Calculated properties

lone calcium atom on a free-standing one-layer 1H-MoTe2 membrane with one vacant Te column (two Te atoms missing) by r2SCAN+rVV10 (remark: not checked against measurements; assumes that the spin changes freely; leaving the opening costs more) → ΔE‡ for passage through the sheet, relative to the landing site 1.03 eV
Y_i in amorphous W64B20N16, relaxation started from the biggest holes in the network, averaged over sites by PBEsol on r2SCAN geometries (remark: not checked against measurements; a learned potential made the glass) → incorporation energy with respect to bulk Y -0.58 eV
splitting of adsorbed CF into adsorbed carbon and fluorine atoms on the ruthenium (0001) surface already carrying 5.9 nitrogen atoms per square nanometer, periodic surface cell of 1.02 square nanometres by RPBE//rev-vdW-DF2 (remark: not checked against measurements) → Δ_rE for separately adsorbed species 0.59 eV
adsorbed CH2NH2 → adsorbed CHNH2 + adsorbed H on η2-CuAl(001) with Al/Cu termination, lattice axes labelled so that b < c < a by rev-vdW-DF2 (remark: this method missed its lab check; a much lower path may exist) → forward activation barrier from the adsorbed reactant 1.73 eV
Ga-Zn-O in the amorphous phase (Ga:Zn at. ratio 2:1), O atom (bonded to 2 Ga and 1 Zn; 3.34 Å from the defect) at interstitial H (charge -1; as H on metal; nearest metals Ga at 1.6 Å, Zn at 2.1 Å, Zn at 2.8 Å, Ga at 2.9 Å and Zn at 3.5 Å) by r2SCAN (remark: such values missed their lab check; a learned potential made the glass; usually not the lowest form at this charge; includes a lasting rearrangement of the glass) → C_Q (e²qQ/h) of ¹⁷O 3.42 MHz, EFG asymmetry parameter η 0.19
O-covered Mo(110) (0.50 ML, threefold sites, 2×1), C atom (in C3H7O; bonded to 3 H and C; one of 2 alike) of reacted Ti(OiPr)4 (split into C9H21O3Ti (on Mo and O) and C3H7O (on Mo)), surface coverage 0.55 nm⁻² by RPBE ΔSCF on r2SCAN+rVV10 geometries (remark: not checked against measurements; other products may be lower) → core-level C 1s binding-energy shift (relative to C bonded to 3 H and C in gaseous Ti(OiPr)4, after adding the adsorbate-free surface's work function) -0.37 eV
ZrSi2 in Cmcm, Mo migration by the vacancy mechanism, on Zr's site, paired with a vacancy of Zr, axes c < a < b by r2SCAN → Q_Bader(Mo), lowest-energy state 0.39 e, magnetic moment of Mo in the lowest-energy state 0 μ_B, defect-induced volume change upon relaxation, lowest-energy state -17.4 Å³, shortest Mo–Si interatomic distance in the most stable configuration 2.58 Å
zinc blende GaP, oxygen substituting for phosphorus neighboring zinc substituting for gallium (OP–ZnGa), charge -1, spin 1/2, about Cs symmetry, nucleus: Ga with 3 P at 2.38 to 2.39 Å, with the most spin by PBEsol on HSE06 geometries (remark: this charge is never the stable one; the isotropic part lacks core polarization) → A_iso(⁶⁹Ga) 1651 MHz, ⁶⁹Ga anisotropic hyperfine parameter b (A∥ = a + 2b) 59.1 MHz
Si(100)-(2×1), with one Br on each dimer atom, etch step (*Si)2(*SiBr)SiBr + H2O(g) → (*Si)2(*SiBr)Si(OH) + HBr(g) (H2O replacing Br), 1.18 nm² cell by r2SCAN+rVV10 (remark: not checked against measurements) → adsorption energy E_ads before reaction (negative = exothermic) -0.31 eV, overall reaction energy (isolated reactants to isolated products) 0.10 eV, E(adsorbed products) − E(separated reactants) -0.18 eV, desorption energy of the gas-phase product 0.29 eV
α-cristobalite SiO2(101) with 4.9 single silanols per nm², reaction Ge-O-H* + LaCp3 → Ge-O-La(C5H5)2* + CpH (next cycle's ligand exchange; following O-H* + GeCl4 → O-GeCl3* + HCl and then O-GeCl3* + H2O → O-GeCl2(OH)* + HCl and then O-GeCl2(OH)* + H2O → O-GeCl(OH)2* + HCl and then O-GeCl(OH)2* + H2O → O-Ge(OH)3* + HCl; the grafted Ge is bonded to one O of the surface), 1.63 nm² cell by rev-vdW-DF2//r2SCAN+rVV10 (remark: r2SCAN+rVV10 missed its lab check on barriers) → intrinsic activation energy (adsorbed state to transition state) 0.54 eV, energy of the activated complex with the isolated reactants taken as zero -0.76 eV, ΔE‡_rev (adsorbed products → TS) 0.37 eV, overall activation energy (maximum energy increase from any state to any later state, including desorption) 0.86 eV
tetragonal TiSrO3 in I4/mcm, ruthenium substituting for titanium (RuTi), charge +1, spin 3/2, about C1 symmetry, nucleus: Sr with 12 O at 2.66 to 2.85 Å, 3.4 Å from the atom with the most spin, mean of 3 alike by HSE06 (remark: some of the distortion may be the host's own) → electric quadrupole coupling constant of strontium-87 4.59 MHz, EFG asymmetry parameter η 0.77, Voronoi spin population of the atom 0.001 electrons
ZrSiO4 in I41/amd, Li migration by the interstitial mechanism, path: the lowest for long-range travel along one line, charge +1 by r2SCAN (remark: not checked against measurements) → migration energy E_m at ΔV/V_0 = -1.5% (hydrostatic) 0.059 eV, migration energy E_m at ΔV/V_0 = +1.5% (hydrostatic) 0.077 eV, diffusion barrier at -2% equibiaxial strain in the (001) plane 0.055 eV, diffusion barrier at +2% equibiaxial strain in the (001) plane 0.071 eV, lowest migration barrier over all orientations with uniaxial stress along [100] giving -1% strain 0.049 eV, lowest migration barrier over all orientations with uniaxial stress along [100] giving +1% strain 0.054 eV